AsGa, defect pair of a Ga antisite on the As site and a substitutional S impurity at the As site (GaAs–SAs), q = +1, point group Cs
functional: RPBE at r²SCAN's lattice
remark: the ground state's spin is unsure
average S–Ga bond length (4 bonds of the defect S, 64-site supercell, single k-point): 2.463 Å